Q: What does r2SCAN give for GaO$_5$SbSr (No. 2)?
A: The compression modulus is 102 GPa.

Q: What does r2SCAN give for a Co$_6$Fe$_5$Mn(1 0 0) slab (No. 71)?
A: The electron work function is 4.9 eV.